ZrCp(NMe2)3 adsorbed on bare monoclinic HfO2(-111) (molecular adsorbate, areal density 0.76 nm⁻²) was studied in r2SCAN+rVV10, where its minimum C-Hf distance between adsorbate C and surface Hf equals 2.81 Å, its minimum Zr-O distance between adsorbate Zr and surface O equals 2.20 Å, its minimum N-Hf distance between adsorbate N and surface Hf equals 2.29 Å, its minimum H-Hf distance between adsorbate H and surface Hf equals 2.31 Å, its largest change in Zr-N bond length on adsorption equals 0.294 Å and its largest change in Zr-C bond length on adsorption equals 0.046 Å.